First-principles data

r2SCAN+rVV10//rev-vdW-DF2 run on SiCl4 adsorbed on Si-terminated Mo3Si(110) precovered with 7.4 Cl per nm², 1.35 nm² of surface per periodic cell (remark: the same calculation in rev-vdW-DF2 missed its lab check on clean surfaces) finished: Ead (negative = bound) = -0.37 eV, weakening of adsorption relative to the clean surface (positive if weaker) = 0.10 eV
r2SCAN+rVV10//rev-vdW-DF2 run on SiH2I2 adsorbed on Si-terminated CoSi2(111) precovered with 1.8 PF3 per nm², 1.12 nm² cell (remark: the same calculation in rev-vdW-DF2 missed its lab check on clean surfaces) finished: Ead (negative = bound) = -0.65 eV, weakening of adsorption relative to the clean surface (positive if weaker) = -0.12 eV
rev-vdW-DF2//r2SCAN+rVV10 run on Ta(NtBu)(NEt2)3 adsorbed on Ge(100)-(2×1), with one OH and one H on each dimer, and every OH on the same side of the row, associative (non-dissociative) adsorption at 0.39 nm⁻² (remark: not checked against measurements; at best metastable, as a reacted form is lower in r2SCAN+rVV10) finished: energy of adsorption, negative when adsorption is favorable = -1.01 eV
RPBE//rev-vdW-DF2 run on CH3CH2OH adsorbed on Ir(111) precovered with 1.9 (Cp) per nm², 1.61 nm² cell (remark: the same calculation in rev-vdW-DF2 missed its lab check on clean surfaces; the layer has a lower arrangement that the search missed) finished: Ead (negative = bound) = 0.32 eV